With PBE0-D3(BJ)//ωB97X-D3(BJ), we obtain for the gas-phase dissociative ionization e⁻ + TeEt2 → TeEt + C2H5⁺ + 2 e⁻ (remark: not checked against measurements) an E_th (thermochemical, 0 K) of 10.26 eV.
Calculations on a Ga atom (bonded to 4 O at 1.82 to 1.94 Å) in amorphous InGaZnO_x (In/Ga/Zn molar ratio 1/2/1) (defect-free, quenched sample 1) with r²SCAN with semicore states (remark: such values missed their lab check; a learned potential made the glass; the sign means little, as η is near 1) yield a ⁷¹Ga NMR quadrupolar coupling parameter C_Q of 24.9 MHz.
With r²SCAN-D4//ωB97X-D3(BJ), we obtain for the TiCl₂(NC₄H₈) + Cl⁻ channel of DEA to gaseous TiCl₃(NC₄H₈) (ligand: pyrrolidino) (remark: not checked against measurements) an E_th (thermochemical, 0 K) of 0.86 eV.
Calculations on the reaction RuCl2(CO)* → RuCl(CO)* + Cl* on Al-terminated RuAl(100) with optB88-vdW//rev-vdW-DF2 (remark: this method puts whole depositions too far uphill) yield a ΔE of reaction with adsorbates at infinite separation of -0.17 eV.
With rev-vdW-DF2, we obtain for the band of the rock of CH3 bonded to Si (the highest in wavenumber of 3 such; 3 modes per cell) at the reacting site after the step SiMe3Cl → SiMe3* + Cl* on p(2×2) asymmetric-dimer phase of bare Si(100) (1.2 nm² cell) (remark: the product may have lower forms) an ω_harm (intensity-weighted mean) of 830 cm-1.
Calculations on an adatom of Mo on free-standing monolayer MoS2 (2H) under 2% biaxial compression with HSE (remark: the same atoms are lower as another defect; not checked against measurements) yield a ΔH_f(q = 0) vs bcc Mo of 4.70 eV, a formation energy of the neutral defect under Mo-rich conditions of 4.70 eV and a formation energy of the neutral defect under S-rich conditions of 7.58 eV.
With transition-state theory on optB88-vdW//r²SCAN+rVV10, we obtain for the reaction SiH2I2 → SiHI2* + H* at a full inhibitor layer of butanethiol (bound by BuSH → C4H9S* + ½ H2; 6.1 per nm²) on clean Cu(111) surface (1.48 nm² cell, gas at 10 Pa) (remark: not checked against measurements; a higher saddle may lie on the way; an unconfirmed saddle; other bonds change too; the inhibitors move aside, over an unknown barrier; with estimated vibrations) an activation energy for reaction out of the adsorbed state from the Arrhenius equation at 400 °C of 2.68 eV, a common logarithm of the forward reaction rate coefficient (per second, from the adsorbed state) at 400 °C of -5.9, a log10(k_rev/s⁻¹) at 400 °C of 10.5 and a log10 of the reactive uptake coefficient at 400 °C of -20.6.
Calculations on an O vacancy with added F near the interface of La-doped HfO2/SiO2 on Si(001) (0.2 Å into the amorphous HfO2 from interface 2, the first interface of SiO2 with HfO2) with HSE (remark: one site in one model; includes a wider rearrangement of the stack; a lower structure may be missing; not checked against measurements) yield a passivation energy relative to F₂ molecules (negative if exothermic) with the Fermi level at Si midgap of -3.75 eV and a passivation energy with HF, releasing 1/2 H₂ (negative if exothermic, Fermi level at Si midgap) of -0.84 eV.
Calculations on the gas-phase reaction PtO2 → PtO + O with ωB97M-V//PBE0-D3(BJ) (remark: not checked against measurements) yield an enthalpy of reaction at 298 K of 416.7 kJ mol⁻¹.
Calculations on a substitutional P impurity at the Si site in beta-silicon nitride [P6₃/m] (charge +1, no free-carrier scattering, 1e20 defects/cm³) with PBEsol (partly with r²SCAN force constants) + T-matrix and Boltzmann transport (remark: the same calculation in r2SCAN missed its lab check on dopants that give free carriers; this method makes the pure crystal's conductivity far too high) yield an average phonon-defect scattering rate at 2 THz due to the mass difference only of 0.0017 ns⁻¹, an average phonon-defect scattering rate at 3 THz due to the mass difference only of 0.011 ns⁻¹, an average phonon-defect scattering rate at 4 THz due to the mass difference only of 0.026 ns⁻¹, an average phonon-defect scattering rate at 6 THz due to the mass difference only of 0.21 ns⁻¹, an average phonon-defect scattering rate at 8 THz due to the mass difference only of 0.62 ns⁻¹ and an average phonon-defect scattering rate at 12 THz due to the mass difference only of 0.85 ns⁻¹.
With ωB97X-D3(BJ), we obtain for the gas-phase oxidative addition MoCp2 + SiH4 → MoH(SiH3)Cp2 a silicon–hydrogen distance across the broken bond in the product of 2.35 Å, a Mayer bond order of the broken Si-H bond in the product of 0.07, a Mo–Si internuclear separation for the product's new bond of 2.49 Å, a MBO of the newly formed Mo–Si bond in the product of 0.89, a Mo–H internuclear separation for the product's new bond of 1.68 Å and a MBO of the newly formed Mo–H bond in the product of 0.76.
Calculations on gaseous RhCp(NCMe) (name: (acetonitrile)(cyclopentadienyl)rhodium) with ωB97M-V without VV10//ωB97X-D3(BJ) yield a μ_tot of 6.72 D.
With r²SCAN, we obtain for an oxygen–silicon divacancy in quartz (silica) [P3₂21] (net spin 0 μB at charge +2 and 1 μB at charge +1, in a metastable form at charge +2) (remark: a lower electronic state was found; it has rearranged away from the named sites; one charge is never the lowest (negative U); an unsure charge correction; one vibration describes it poorly; less sure for a partly filled level; one charge would lose its carrier to a band; such values missed their lab check) a 1D effective phonon energy ħΩ, charge +2, +2/+1 CCD of 48 meV, a Huang–Rhys factor S for relaxation in charge state +1 from the geometry of charge state +2 of 100 and a 1D effective phonon energy ħΩ, charge +1, +2/+1 CCD of 34 meV.
With r²SCAN, we obtain for wurtzite AlN co-doped with Mg (16.7% of cation sites) and Ta (8.33% of cation sites) (stress-free, one quasi-random Al36Mg8Ta4N48 cell) (remark: not checked against measurements) an a of 3.184 Å and a unit-cell parameter c of 5.033 Å.
Calculations on a Zn atom (neighbours O at 1.93, 2.08, 2.12 and 2.12 Å; H at 1.78 Å; nearest metal In at 3.08 Å; 1.78 Å from the defect) at an O vacancy holding two H (charge 0; as two H on metals; the missing O was bonded to 2 In and 2 Zn; nearest metals Zn at 1.9 Å, In at 2.2 Å, Zn at 2.5 Å, In at 2.5 Å and Zn at 3.0 Å) in amorphous InGaZnO_x (In/Ga/Zn molar ratio 3/1/1) with r²SCAN (remark: such values missed their lab check; a learned potential made the glass; the sign means little, as η is near 1) yield a ⁶⁷Zn C_Q of 21.0 MHz and a quadrupole asymmetry parameter η of 1.
Calculations on RuO4 adsorbed on a full inhibitor layer of 3-hexyne (bound by hexyne → C6H9* + ½ H2; 2.8 per nm²) on clean (100)-oriented TiN surface (1.78 nm² cell, gas at 10 Pa) with transition-state theory on r²SCAN+rVV10 (remark: not checked against measurements; its electronic state is in doubt; with estimated vibrations) yield a log₁₀ of the equilibrium fractional surface coverage of the undissociated molecule at 250 °C, reactions excluded of 0.0.
Calculations on gaseous SOI2 (name: diiodooxosulfur) with B2GP-PLYP-D3(BJ)//ωB97X-D3(BJ) (remark: not checked against measurements) yield an ionization energy without geometry relaxation of 9.70 eV, an adiabatic IE with rearrangement upon ionization of 9.18 eV, an electron affinity at the fixed neutral geometry of 1.63 eV, an adiabatic electron affinity of 2.83 eV and an anion vertical electron detachment energy (VEDE) of 4.16 eV.
With r²SCAN-D4/SMD//B3LYP-D4 with 12 explicit outer waters, we obtain for the reaction [Fe(H₂O)₆]²⁺ + C₄H₄O₆²⁻ ⇌ [Fe(C₄H₄O₆)(H₂O)₃] + 3 H₂O in aqueous solution (ligand, in any protonation state: L-tartrate) (remark: the same calculation in ωB97M-V/SMD missed its lab check; the method's mean absolute error on like measurements is 1.9 log units) a base-10 logarithm of the binding constant K at 25 °C of 7.7.
With r²SCAN+rVV10, we obtain for a short-circuited CoSi₂(110)/Hf₀.₅Zr₀.₅O₂(001)/CoSi₂(110) capacitor with a ferroelectric Pca2_1 film (8 cation planes thick, ordered alloy, fluorite-type CoSi2 strained to fit the film, abrupt single-domain model, polarization counted from cubic fluorite, at the interface that the polarization points toward) (remark: not checked against measurements; the film reconstructed here) a film–electrode spacing, measured from the outermost cations to the first electrode plane of 2.42 Å, an intralayer buckling of the electrode's 1st layer of 0.33 Å, a Bader charge summed over the near half of the electrode, per interface area of 0.14 e/nm², an average Bader charge per O atom in the film's outermost O layer of -1.42 e and a furthest extent of the film's oxygen beyond its last cation layer towards the electrode of 1.09 Å.
Calculations on the reaction SiH2Cl2(g) → SiH2Cl* + Cl* (dissociative adsorption) at the two atoms of one dimer (bare Si and bare Si) on (001)-(2×1) surface of Si₀.₅Ge₀.₅ strained to silicon (−2.0%), hydrogen-terminated away from the reaction site (2.36 nm² cell) with ωB97M-V//r²SCAN+rVV10 (remark: r2SCAN+rVV10 missed its lab check on barriers; one random arrangement of the alloy) yield a transition-state energy relative to the adsorbed state of 0.13 eV, an apparent barrier referenced to separated reactants of -0.40 eV, a reverse reaction barrier of 2.09 eV and an overall activation energy, largest rise from any state to a later one of 0.13 eV.
With GGA-PBEsol, we obtain for the strontium platinum arsenide SrPtAs [P6₃/mmc] (r2SCAN structure) a product of bulk resistivity and electron mean free path for current along a, with constant mean free path of 10.6 ×10⁻¹⁶ Ω m², a c-axis ρ₀λ figure of merit in the constant-mean-free-path approximation of 72.3 ×10⁻¹⁶ Ω m² and a product of bulk resistivity and electron mean free path ρ_0λ (constant λ, conductivity averaged over directions) of 14.9 ×10⁻¹⁶ Ω m².
With r²SCAN+rVV10, we obtain for an N atom (bonded to H and 2 C) of intact adsorbed imidazole on Ru(0001) surface with a 1/4 ML p(2×2) oxygen adlayer in hcp hollow sites (coverage 0.99 per nm²) a bond distance R(N–H) of 1.00 Å, a shortest N–C bond of 1.34 Å, a N-C bond length (max) of 1.37 Å and a perpendicular height above the outermost heavy atom of the adsorbate-free substrate of 3.0 Å.
With r²SCAN with HSE06 band edges, we obtain for the Al interstitial in c-boron nitride (in the growth that favours it most, with chemical potentials relative to the elements of -0.63 eV for Al) (remark: a lower state may be missing; the guest may have taken a host atom's site; not checked against measurements) a defect formation energy ΔH_D,q (q = +1, E_F = E_V) of 9.59 eV, a defect formation energy ΔH_D,q (q = 0, E_F = E_V) of 13.19 eV and a midgap formation energy of 12.49 eV.
Calculations on the Ni vacancy on Si-terminated fluorite NiSi2(111) (ideal cut, lowest-energy termination) with PBEsol + transition-state theory with r²SCAN vibrations (remark: the same calculation in r2SCAN missed its lab check on pure metals' adatoms; which defect holds an off-stoichiometry is unsure; a lower path may exist; a lower form of the defect may exist; this ideal face wouldn't be stable in equilibrium) yield a log10 surface mass diffusivity δD [cm³/s], stoichiometric crystal, 100 °C of -43.8, a log10 surface mass diffusivity δD [cm³/s], stoichiometric crystal, 300 °C of -31.1 and a log10 surface mass diffusivity δD [cm³/s], stoichiometric crystal, 400 °C of -27.6.